Computed values

compound & space group & system & method & remark & result \\
\hline
InGaZnO$_{4}$ in a low-density amorphous state at 5.53 g/cm³ & - & Zn atom (neighbours O at 1.91, 1.97, 1.97 and 2.07 Å; nearest metal In at 2.93 Å; 2.52 Å from the defect) at interstitial H (charge +1; as a hydroxyl; nearest metals Zn at 2.5 Å, Ga at 2.7 Å, In at 2.8 Å, Zn at 2.9 Å and Zn at 3.0 Å) & HSE06 ΔSCF on r2SCAN geometries & not checked against measurements; a learned potential made the glass; without the cell's charged background, about 0.2 eV higher per unit of positive charge & core-level Zn 2p binding-energy shift (relative to its element's mean in the defect-free film) 0.40 eV \\
SiF adlayer on the Si-terminated ZrSi$_{2}$(021) surface (c < a < b) & - & simulation cell of 0.92 nm² in the surface plane & RPBE//rev-vdW-DF2 & not checked against measurements; the surface itself rearranges & mean formation energy per adsorbate (12.0 per nm², against HF(g), SiH4(g) and H2(g)) -0.64 eV \\
α-quartz silica & - & F-on-O substitution, charge +1, atom: Si with 3 O at 1.57 to 1.58 Å and 1 F at 1.77 Å, 1.8 Å from the defect & PBEsol ΔSCF on r2SCAN geometries & such values missed their lab check; the frozen core may make Si's shifts 10 to 20% too large & core-level Si 2p binding-energy shift (relative to the perfect crystal) 2.12 eV \\
F⁻-mediated aqueous Si–N bond hydrolysis in the Si(NH$_{2}$)$_{3}$-N(SiH$_{3}$)$_{2}$ cluster model of SiN_x & - & 3 extra explicit H2O, [etchant] = 1 M, associative pathway & LC-ωPBE-D3(BJ)/SMD//B3LYP-D4 & this method missed its lab check; the change with temperature is unreliable; ωB97M-V's Si-N barriers are far below those from measured etch rates & log10 of the Eyring rate per bond in s⁻¹ (80 °C, 1 mol/L of etchant) -1.8 \\
1T-PtSe$_{2}$-monolayer-supported Ru6 cluster & - & minimum-energy piled-up or vertical arrangement & r2SCAN+rVV10 & - & shortest Ru-Ru distance within the cluster 2.21 Å; shortest distance to a surface Se atom 2.35 Å; net Bader charge on the cluster 0.78 e; net Hirshfeld spin moment on the cluster 0.8 μB; adhesion energy against the free cluster frozen in this shape (positive if bound) 6.74 eV \\
NH$_{3}$ on C$_{6}$H$_{6}$/Mo(110) at a precoverage of 1.1 C$_{6}$H$_{6}$/nm² & - & simulation cell of 1.75 nm² in the surface plane & r2SCAN+rVV10//rev-vdW-DF2 & the same calculation in rev-vdW-DF2 missed its lab check on clean surfaces; the clean surface's cell may differ in width & change in adsorption energy from the clean surface (positive if weaker) 0.11 eV \\
gaseous Ru(CO)3(NCMe) & - & name: (acetonitrile)tricarbonylruthenium & ωB97X-D3(BJ) & - & Hirshfeld charge on the Ru atom 0.13 e; least positive Hirshfeld charge on one carbonyl ligand -0.12 e; most positive Hirshfeld charge on one carbonyl ligand -0.09 e; Hirshfeld charge on the acetonitrile ligand 0.20 e \\
adsorbed CO$_{2}$ on bare Ru(0001) & - & 0.99 intact molecules per nm² & r2SCAN+rVV10 & - & deformation energy of the surface 0.11 eV; deformation energy of the adsorbate 3.30 eV; interaction energy of the deformed adsorbate and surface -4.11 eV; nonlocal dispersion term of the adsorption energy -0.28 eV; zero-point energy change on adsorption -0.02 eV; highest harmonic wavenumber of the adsorbate 1338 cm-1 \\
short-circuited MIM structure (insulator: wurtzite AlN(0001), electrodes: RuAl(110)) & - & 8 cation layers, CsCl-type RuAl pseudomorphic to the film, single ferroelectric domain, abrupt junctions & HSE06 band edges on the r2SCAN+rVV10 line-up & this method missed its lab check; the electrode is strained by up to 6.2%; an electrode reconstructed & electron barrier (interface that the polarization points away from) 2.75 eV; electron barrier (interface that the polarization points toward) 3.10 eV; hole barrier (interface that the polarization points away from) 2.93 eV; hole barrier (interface that the polarization points toward) 2.58 eV \\
Ga-As bond breaking by H$_{3}$PO$_{4}$(aq) in GaAs modeled as a Ga(OH)$_{2}$(H$_{2}$O)-AsH$_{2}$ cluster & - & with 3 extra explicit water molecules and 1 M etchant, route where the new group first attaches to the metal & PBE0-D3(BJ)/SMD//B3LYP-D4 & this method missed its lab check; the metal has fewer neighbors than in many solids, so may react far more easily than its film; the metal may hold too few waters; ωB97M-V's barriers on metals are below measured ones & Gibbs energy barrier at 25 °C (largest rise from the reactants or any minimum reached first) 61.7 kJ/mol; log10 of the Eyring rate per bond in s⁻¹ (25 °C, 1 mol/L of etchant) 2.0 \\
gallium arsenide & - & Se-on-As substitution, charge state +1, free-carrier scattering neglected, defect concentration 1 × 10²⁰ cm⁻³, T = 300 K, RTA & HSE06 (partly with r2SCAN force constants) + T-matrix and Boltzmann transport & the same calculation in r2SCAN missed its lab check on dopants that give free carriers; the defect's scattering is probably a little low & phonon frequency (below which 50% of the heat is carried) 1.7 THz; phonon mean free path (below which 50% of the heat is carried) 220 nm \\
alpha-Si3N4 & P31c & Cr on Si's site, on the 6c site with 4 N neighbours at a mean 1.74 Å & DD-RSH-CAM & - & distance from the Cr atom to its nearest neighbour, N (charge +1) 1.78 Å; displacement of the Cr atom from the lattice site (charge +1) 0.25 Å; distance from the Cr atom to its nearest neighbour, N (charge 0) 1.78 Å; displacement of the Cr atom from the lattice site (charge 0) 0.16 Å; distance from the Cr atom to its nearest neighbour, N (charge -1) 1.87 Å; displacement of the Cr atom from the lattice site (charge -1) 0.21 Å \\